Calculated properties

[PBE] cubic lutetium aluminum nitride Lu3AlN (Pm-3m, cubic): density of states within about 0.2 eV of the Fermi level = 0.371 states/eV per atom
[PBE] monoclinic hafnium tungsten titanium oxide HfW2TiO8 (P2/m, monoclinic): density of states within about 0.4 eV of the Fermi level = 0.537 states/eV per atom
[PET-MAD-S 1.6 (machine-learned potential)] orthorhombic intermetallic AuIn4 (Ccce, orthorhombic), (010)-plane biaxial strain: -1%: volume = 24.4 Å³ per atom
[SevenNet-0 (machine-learned potential)] GeHfO3 (Pm-3m): lowest optical phonon at the zone centre (negative if imaginary) = -294.6 cm⁻¹
[MACE-MPA-0 (machine-learned potential)] tetragonal intermetallic NiMn2Zn (P4/mmm, tetragonal): bulk modulus = 131 GPa
[PBEsol] α-Al2O3 (R-3c), at 9 GPa: static dielectric constant = 9.4; vs measured: Al2O3 (corundum, R-3c) at ambient pressure: static permittivity 9.9
[SevenNet-0 (machine-learned potential)] C, freestanding sheet, biaxially strained in plane by -1.2%: energy relative to the unstrained cell = 9.439 meV/atom, mean in-plane stress, positive in tension = -4.909 N/m
[PBE] rhombohedral magnesium mercury zinc selenide MgHgZn3Se5 (R3m, rhombohedral): hole mass (harmonic mean over directions) = 0.188 m_e
[PBE] KAuS5 (Ibam), +3.6% shear strain between [010] and [001]: energy relative to the unstrained cell = 0.439 meV/atom, shear stress = 0.144 GPa
[PBEsol] orthorhombic indium gold aluminum phosphide InAuAl2P4 (Pmm2, orthorhombic): density = 4.704 g/cm³, mean distance to the nearest neighbour = 2.386 Å, lattice constant a = 3.884 Å, lattice constant b = 7.667 Å, lattice constant c = 5.805 Å, mean distance from the Au site to its 4 nearest neighbours = 2.406 Å
[TPSS] cubic ZrO2 (Fm-3m, cubic): electron effective mass = 0.81 electron masses
[GFN1-xTB (tight binding)] tetragonal gallium aluminum phosphide Ga4AlP5 (I-4m2, tetragonal): elastic constant C44 = 50.12 GPa, Poisson's ratio (Hill average) = 0.262, Vickers hardness (empirical estimate) = 5.881 GPa, longitudinal speed of sound in a polycrystal = 5.928 km/s, transverse speed of sound in a polycrystal = 3.367 km/s, elastic Debye temperature = 396.1 K
[RPBE] orthorhombic SiSe2 (Ibam): hole mass (harmonic mean over directions) = 1.232 m_e
[MACE-MPA-0 (machine-learned potential)] tetragonal TeMoO6 (P4mm, tetragonal): elastic constant C44 = 56.52 GPa, Poisson's ratio (Hill average) = 0.250, longitudinal speed of sound in a polycrystal = 7.586 km/s, transverse speed of sound in a polycrystal = 4.382 km/s, elastic Debye temperature = 597.8 K
[r2SCAN] monoclinic Co4MnSbO8 (C2/m, monoclinic): magnetic moment = 0.29 μB per atom
[SevenNet-0 (machine-learned potential)] monoclinic SnGe3Si2N8 (Pm, monoclinic): lowest optical phonon at the zone centre (negative if imaginary) = 87.04 cm⁻¹
[r2SCAN] trigonal TaWS2Se2 (P3m1, trigonal), under 2 GPa pressure: density of states within about 0.2 eV of the Fermi level = 0.412 states/eV per atom
[LDA] orthorhombic HfSiO4 (Cmmm, orthorhombic): static dielectric constant = 20.7; vs measured: HfSiO4 (amorphous): static permittivity 11
[MACE-MPA-0 (machine-learned potential)] tetragonal calcium cadmium mercury sulfide CaCdHg6S8 (P-42m, tetragonal): volume = 27.6 Å³ per atom
[rigid-ion Morse (force field)] MgZn6O7 (Cm), +1.5% biaxial strain in the (001) plane: volume = 11.8 Å³ per atom
[PBEsol] Tl2LiInCl6 (P4/mmm): theoretical smallest direct gap = 1.649 eV
[PET-OMat-S (machine-learned potential)] orthorhombic Sn5S2Se2Te (Imm2, orthorhombic), (010)-plane biaxial strain: -1.5%: volume = 27.2 Å³ per atom
[rigid-ion Morse (force field)] tetragonal strontium calcium tin oxide SrCaSn2O6 (P4/mmm, tetragonal): volume = 13.2 Å³ per atom
[PBEsol] MnP-type NiSi, under 2.5 GPa pressure: longest distance from Si to its first shell of neighbours = 2.647 Å, change in volume = -1.336 %
[r2SCAN] trigonal InAlPAs (P3m1, trigonal), (0001)-plane biaxial strain: -1.6%: theoretical band gap = 1.09 eV
[PBEsol] monoclinic calcium manganese oxide Ca3MnO4 (C2/m, monoclinic), +1% equibiaxial strain in (010), other strain components zero: largest spin moment on one atom = 4.321 μB, energy relative to the unstrained cell = 2.084 meV/atom, mean in-plane stress, positive in tension = 2.773 GPa
[PBEsol] α-quartz-type CO2, under 4 GPa pressure: density = 3.466 g/cm³, mean distance to the nearest neighbour = 1.389 Å, shortest distance from C to another atom = 1.389 Å; vs measured: CO2 (solid, Pa-3) at ambient pressure: density 1582 kg/m³ (183 K)
[PBEsol] orthorhombic tantalum titanium carbide Ta5TiC6 (Cmmm, orthorhombic) (remark: doubtful): density of states within about 0.4 eV of the Fermi level = 0.304 states/eV per atom
[PBEsol] MnFe (P4/nmm), -1.5% biaxial strain in the (001) plane: lattice constant a = 2.724 Å, lattice constant c = 5.787 Å, density = 8.566 g/cm³, mean distance to the nearest neighbour = 2.387 Å, shortest distance from Fe to its first shell of neighbours = 2.402 Å, longest distance from Fe to its first shell of neighbours = 2.432 Å
[PBE] monoclinic Cu2P2O7 (C2, monoclinic), keeping the Cu2V2O7 lattice: mean distance to the nearest neighbour = 1.624 Å, mean distance from the P site to its 4 nearest neighbours = 1.568 Å
[r2SCAN] orthorhombic PbHfSi2O8 (Imm2, orthorhombic): volume = 10.5 Å³ per atom
[optB86b-vdW] Nb2InC MAX phase (P63/mmc, hexagonal): density of states within about 0.2 eV of the Fermi level = 0.459 states/eV per atom